Task: estimate the r²SCAN result for CeNiSi2 in Cmcm.
Answer: largest spin moment within a sphere 0.65 μB